Mg₅PdZn₂ in No. 140
functional: r²SCAN
stiffness matrix element C11: 94.9 GPa
stiffness matrix element C12: 41.9 GPa
stiffness matrix element C13: 47.2 GPa
stiffness matrix element C33: 65.0 GPa
stiffness matrix element C44: 33.8 GPa
stiffness matrix element C66: 33.1 GPa